Q: What does r2SCAN give for a Pb dopant on a Mg site in tetragonal Mg2Au9Ag in #123 (1 in every 4 substituted)?
A: The substitution energy is 2.24 eV.

Task: estimate the HSE06 result for Pb substituting for Al (site 5 of 5) in Ag3Al5 in P4mm (1 in 20).
Answer: substitution energy 1.28 eV

Q: What does r²SCAN+SOC give for an Ag dopant on a Pt site (site 2 of 3) in monoclinic Pt3Si (1 in every 24 substituted) (remark: doubtful: it includes the strain energy of another functional's geometry)?
A: The substitution energy is 0.97 eV.

Task: estimate the r2SCAN result for a Ge dopant on a Sn site in trigonal SnSb11 in #156 (1 in every 4 substituted).
Answer: substitution energy 0.30 eV

Task: estimate the MACE-MPA-0+D3(BJ) (machine-learned potential) result for a P dopant on a Te site in trigonal GeBiTe3 in #162 (1 in every 18 substituted).
Answer: substitution energy 0.98 eV

Task: estimate the vdW-DF-cx result for an Al dopant on an In site in hexagonal Ni3In (1 in every 6 substituted) (remark: doubtful: it includes the strain energy of another functional's geometry).
Answer: substitution energy -1.30 eV

Q: What does LDA give for a Si dopant on a P site in orthorhombic NaHgPO4 in #63 (1 in every 4 substituted) (remark: doubtful: it includes the strain energy of another functional's geometry)?
A: The substitution energy is 1.59 eV.

Q: What does r2SCAN give for a Ge dopant on a Ga site in trigonal In2GaAs2Sb in #164 (1 in every 4 substituted)?
A: The substitution energy is 0.46 eV.

Q: What does r2SCAN give for a Se dopant on a Bi site (site 3 of 3) in monoclinic Y4SbBi3 in #13 (1 in every 12 substituted)?
A: The substitution energy is -1.77 eV.

Q: What does HSE06 give for a Bi dopant on an As site in chalcopyrite ZnSiAs2 (1 in every 16 substituted) (remark: doubtful: it includes the strain energy of another functional's geometry)?
A: The substitution energy is 1.38 eV.

Task: estimate the rVV10 result for a Mn dopant on a Co site (6-fold site) in hexagonal Sc3Co2In4 in #174 (1 in every 6 substituted).
Answer: substitution energy 0.71 eV

Task: estimate the PBEsol result for a Bi dopant on a Ge site in wurtzstannite Cu2CdGeS4 (1 in every 4 substituted).
Answer: substitution energy 1.47 eV

Q: What does SevenNet-l3i5 (machine-learned potential) give for a Cr dopant on a W site in hexagonal HfWRuC in #187 (1 in every 8 substituted)?
A: The substitution energy is -0.10 eV.

Q: What does SG4 give for an As dopant on a Se site (next to 2 Ge and 1 Sn) in a sheet of SnGeSe2 (1 in every 16 substituted)?
A: The substitution energy is 1.21 eV.

Q: What does SevenNet-l3i5 (machine-learned potential) give for an In dopant on a Zn site in rhombohedral ZnCdTe2 in #160 (1 in every 7 substituted)?
A: The substitution energy is 0.21 eV.

Task: estimate the optB88-vdW result for an I dopant on a Br site in orthorhombic Ba3InSe4Br in #69 (1 in every 4 substituted) (remark: doubtful: it includes the strain energy of another functional's geometry).
Answer: substitution energy 0.76 eV

Task: estimate the PBEsol result for a Si dopant on a Ga site in tetragonal Ti6Ga2N in #123 (1 in every 8 substituted).
Answer: substitution energy -0.38 eV

Task: estimate the HSE06 result for a Rb dopant on a Ba site in tetragonal Ba2CuN2 in #139 (1 in every 10 substituted).
Answer: substitution energy 2.71 eV

Task: estimate the r2SCAN result for Ir substituting for Ni in ZrNi2Si2 in I4/mmm (1 in 10).
Answer: substitution energy -0.21 eV

Task: estimate the PBEsol result for Cd substituting for In (site 3 of 3) in Ca2In8Ga in Cmmm (1 in 24).
Answer: substitution energy 0.03 eV

Q: What does SevenNet-0 (machine-learned potential) give for an O dopant on a N site in orthorhombic Li7AuN2 in #65 (1 in every 12 substituted)?
A: The substitution energy is -3.84 eV.

Q: What does HSE06 give for Cu substituting for Pd (site 3 of 4) in Pd9NiIn2 in P4/mmm (1 in 18) (remark: doubtful: it includes the strain energy of another functional's geometry)?
A: The substitution energy is 0.19 eV.

Q: What does r²SCAN+D3(BJ) give for a Cl dopant on a Se site in rhombohedral Li3TaSSe3 in #160 (1 in every 12 substituted)?
A: The substitution energy is 0.38 eV.

Q: What does BEEF-vdW give for O substituting for N (next to 3 W and 3 Y) in YWN2 in Pnma (1 in 16)?
A: The substitution energy is -1.82 eV.